DFT results

crystal; system; method; remark; result
amorphous oxide with a metal composition of In:Ga:Zn = 1:3:6; Zn atom (bonded to 4 O at 1.94 to 2.11 Å), defect-free, melt-quenched sample 4; r²SCAN; "such values missed their lab check; a learned potential made the glass"; "⁶⁷Zn NQCC (C_Q) 22.1 MHz; quadrupole asymmetry parameter η 0.35"
Nb-doped polar orthorhombic (Pca2_1) Hf0.5Zr0.5O2 with Nb on 12.5% of the cation sites and compensating vacancies on 3.12% of the cation sites; unstressed, one Zr14Hf13Nb4O64 special quasi-random structure, single-domain, long axis labelled 1, positive 3 along the polarization relative to the fluorite parent phase; GGA-PBEsol; not checked against measurements; "d33 -3.3 pm/V; d31 -5.4 pm/V; d32 -4.1 pm/V; d15 -4.2 pm/V; d24 5.7 pm/V; piezoelectric strain coefficient d33,f of a laterally clamped film, along c -5.97 pm/V"
breaking of the Si–O bond in the SiO2 model compound Si(OH)2F-OSiH3 by ethanoic acid under aqueous conditions; associative attack at 1 molar etchant, with 3 more water molecules included explicitly; LC-ωPBE-D3(BJ)/SMD//B3LYP-D4; this method missed its lab check; "ΔG(separated reactants → reactant complex) at 25 °C 14.7 kJ/mol; relative free energy ΔG of the adduct IM1 at 25 °C (separated reactants taken as zero) 49.3 kJ/mol; second-intermediate free energy referenced to the free reactants (adduct, 25 °C) 67.9 kJ/mol; free energy at 25 °C of the third activated complex (cleavage of the Si-O bond) with the separated reactants taken as zero 82.7 kJ/mol; G_rel of the product complex (25 °C, reference: infinitely separated reactants) 48.1 kJ/mol"
(0001) surface of β-Si3N4 with 6.0 OH and 6.0 NH groups per square nanometre; reaction O-H* + Hf(MeCp)2Me2 → O-Hf(MeCp)Me2* + MeCpH (Hf(MeCp)2Me2 = dimethylbis(methylcyclopentadienyl)hafnium), cell footprint 1.50 nm²; ωB97M-V//r2SCAN+rVV10; "not checked against measurements; the slab has a lower form"; "ΔE_rxn (separated reactants → adsorbed products) -0.94 eV; reaction energy from the separated reactants to the separated products -0.39 eV; by-product desorption energy 0.55 eV"
amorphous SiO2 with 4.1×10¹⁴ OH/cm²; "reaction O-SiH3* + H2O → O-SiH2(OH)* + H2 (co-reactant's ligand exchange; following O-H* + SiH3(NiPr2) → O-SiH3* + HNiPr2; the grafted Si is bonded to one O of the surface), cell cross-section 1.45 nm² parallel to the surface"; transition-state theory on ωB97M-V//r2SCAN+rVV10 with a CCSD(T) cluster correction; "r2SCAN+rVV10 missed its lab check on barriers; one patch of a glass that a learned potential made"; "log₁₀ of the first-order rate constant for reaction from the adsorbed state, in s⁻¹, at 300 °C -1.8; log₁₀ of the first-order rate constant for reaction from the adsorbed state, in s⁻¹, at 400 °C -0.1"
bare Ru(0001); "reaction [C5H14NSi]* + Hf(NEtMe)4 → NEtMe* + [C5H14NSi]Hf(NEtMe)3* (Hf(NEtMe)4 = tetrakis(ethylmethylamido)hafnium) at a full inhibitor layer of (dimethylamino)trimethylsilane (bound by SiMe3(NMe2) → SiC5H14N* + ½ H2; 1.9 per nm²), 1.57 nm² cell, gas at 10 Pa"; transition-state theory on optB88-vdW//r2SCAN+rVV10; "not checked against measurements; from a constrained structure, not a true saddle; with estimated vibrations"; lg(k/s⁻¹) for the reaction starting from the adsorbed state, 250 °C -15.2
2H-phase WSe2 (P63/mmc) with 6.25% substitution of P for Se (dopant density 2.0×10²¹ cm⁻³); bulk layered host at its undoped r2SCAN+rVV10 lattice constants, regularly spaced neutral dopants, without spin-orbit effects; HSE06 on r2SCAN+rVV10 geometries; not checked against measurements; "doping-induced shift of the lowest sublevel of the split valence band edge -0.646 eV; spectral weight of the lowest sublevel of the split valence band edge 23 %; doping-induced shift of the second-lowest sublevel of the split valence band edge 0.478 eV; spectral weight in the next-to-lowest level arising from valence band edge splitting 74 %"
bare TiN(100) surface; "reaction MoCp2H2 → MoH2(C5H5)* + C5H5* (MoCp2H2 = bis(cyclopentadienyl)dihydridomolybdenum) at a full inhibitor layer of bis(dimethylamino)dimethylsilane (bound by SiMe2(NMe2)2 → SiC4H12N* + C2H6N*; 1.1 per nm²), supercell area 1.78 nm², p_gas = 10 Pa"; transition-state theory on rev-vdW-DF2//r2SCAN+rVV10; "not checked against measurements; its electronic state is in doubt; with estimated vibrations"; "k_B T² d ln k/dT for the reaction from the adsorbed state at 250 °C 2.48 eV; lg(k/s⁻¹) for the reaction starting from the adsorbed state, 250 °C -11.6"
SnS-type GeSe monolayer; at -2% strain along the armchair axis with the other axis held, in a form with no polar shift, on the polar form's lattice; LDA; not checked against measurements; energy referenced to the polar state 11.19 meV per 4-atom cell
Al,Ce-codoped polar orthorhombic (Pca2_1) HfO2 with Al on 6.25% and Ce on 3.12% of the cation sites and compensating vacancies on 1.56% of the O sites; unstressed, one Hf29Al2CeO63 special quasi-random structure, single-domain, long axis labelled 1, positive 3 along the polarization relative to the fluorite parent phase; GGA-PBEsol; not checked against measurements; "elastic stiffness constant C44 81 GPa; elastic stiffness constant C55 65 GPa; elastic stiffness constant C66 111 GPa"
ScF3(100) at its fivefold site; reaction Sc(NMe2)* + F* + Ga(NMe2)3(g) → Sc(NMe2)2* + GaF(NMe2)2(g) at a top Sc atom (originally bonded to 5 F), 1.62 nm² cell; rev-vdW-DF2//r2SCAN+rVV10; "not checked against measurements; a state may be metastable"; reaction energy for uptake of the ligand 0.90 eV
4H-SiC; vacancy-assisted diffusion of substitutional Al on Si sites, path: the lowest for long-range travel within one plane, charge -1; r²SCAN; "a rival form or path lies close; the pair may not be bound; not checked against measurements"; volume of migration, defined as +∂E_m/∂p 10.7 Å³
the reaction HCl* → Cl* + H* on Si-terminated C54-TiSi2(111) precovered with 7.3 Cl per nm²; 1.36 nm² cell; rev-vdW-DF2; "this method missed its lab check on clean surfaces' barriers; the surface itself rearranges; the layer rearranges into a lower form than its reference; the layer has a lower arrangement that the search missed; counts from the reactant's rearranged layer; the top may be too high, as its layer is in a higher form than the reactant's; may include a further rebuilding of the surface"; barrier height from the adsorbed reactant to the transition state 0.27 eV
a free-standing (001) film of 6 cation layers cut from monoclinic (P21/c) Hf0.5Zr0.5O2; Hf and Zr in alternate planes, with 2 H2O taken up on each face per 27 Å² cell; r2SCAN+rVV10; "not checked against measurements; sensitive to the arrangement of H"; "mean cation–O bond length for 2-coordinate O on the lower-vacuum-level side 2.04 Å; average Bader charge of 2-fold cation-coordinated oxygen at the lower-vacuum-level surface -1.28 e; mean cation–O bond length for 3-coordinate O on the lower-vacuum-level side 2.10 Å; average Bader charge of 3-fold cation-coordinated oxygen at the lower-vacuum-level surface -1.31 e; mean cation–O bond length for 4-coordinate O on the lower-vacuum-level side 2.21 Å; average Bader charge of 4-fold cation-coordinated oxygen at the lower-vacuum-level surface -1.35 e"
SiO2/Al0.25Ga0.75N structure with polar interfaces; "Al atom (bonded to 4 N at 1.89 to 1.92 Å; 5.9 Å into the Al0.25Ga0.75N from the interface at the metal face (0001) of Al0.25Ga0.75N) in a stack"; PBEsol ΔSCF on HSE06 geometries; "atoms' shifts narrowly missed their lab check; one small model of the interface; the frozen core made Al's shifts 12% off in test molecules"; "Al 2p core-level shift with respect to the mean binding energy in the Al0.25Ga0.75N interior 0.01 eV; Al 2p XPS shift (initial-state part, referenced to the average peak position inside the Al0.25Ga0.75N) 0.01 eV; final-state term of ΔE_B(Al 2p) relative to the mean line in the Al0.25Ga0.75N interior 0.00 eV"
the reaction RhO(chd)* → Rh(chd)* + O* on Rh(211); chd: 1,3-cyclohexadiene; optB88-vdW//rev-vdW-DF2; this method puts whole depositions too far uphill; energy of reaction with all species adsorbed separately -0.38 eV